Computed values

LAK on r²SCAN geometries gives an O atom (bonded to 3 In and 1 Zn at 2.00 to 2.32 Å) in non-crystalline In-Zn oxide of metal composition In:Zn = 2:1 (quenched structure 7, no defects) (remark: such values missed their lab check; a learned potential made the glass) a C_Q(¹⁷O) of -2.87 MHz.

PBEsol on HSE06 geometries predicts that interstitial Be in Si (charge +1, spin 1/2, about D3d symmetry, nucleus: Be with 6 Si at 2.29 to 2.30 Å, part of the defect and with the most spin) has an isotropic hyperfine coupling constant for ⁹Be of -8.64 MHz, a ⁹Be anisotropic hyperfine parameter b (A∥ = a + 2b) of -2.96 MHz, a beryllium-9 nuclear quadrupole coupling constant (NQCC) of 0.49 MHz and an integrated spin magnetization in the atom's Voronoi volume of 0.269 electrons.

r²SCAN ΔSCF on r²SCAN+rVV10 geometries predicts that a Cl atom (bonded to Mo; Cl-Mo 2.28 Å) of intact adsorbed MoO2Cl2 on clean InP(110) (adsorbate coverage of 0.68 per nm²) (remark: its lab check passed, but had no case like this; less sure, as electrons probably drifted into a level that the hole pulls down) has a Cl 2p3/2 binding energy (referenced to the vacuum level of the adsorbate-free surface, calibrated to one measured line) of 203.60 eV.

PBE0-D3(BJ)//ωB97X-D3(BJ) predicts that the gas-phase dissociation Nb(SiMe3)Cl4 → NbCl4 + SiMe3 (remark: not checked against measurements) has a D_0 of 1.57 eV.

DD-RSH-CAM predicts that Pb on Ce's site in ceria (CeO2) in Fm-3m has a highest stable defect charge state of 4 e and a lowest stable defect charge state of -2 e.

RPBE//rev-vdW-DF2 gives the reaction SiFI2* → SiI2* + F* on Si-terminated ZrSi2(021) (axes c < a < b) (remark: not checked against measurements) a reaction energy with each species adsorbed separately of -0.28 eV.

optB88-vdW//rev-vdW-DF2 gives CoH(PF3)4* dissociation into CoH(PF3)3* and PF3* on Co(0001) (remark: the same calculation in rev-vdW-DF2 missed its lab check; it probably has a faster way to split; the saddle is mainly another motion than the bond's breaking) an activation barrier relative to the adsorbed reactant of 0.56 eV and an apparent activation energy relative to the gas-phase reactant of -0.22 eV.

r²SCAN gives interstitial Ni in Mo3Si in Pm-3n (remark: not checked against measurements) a Ni defect formation energy (reference: elemental bulk Ni) of 4.72 eV.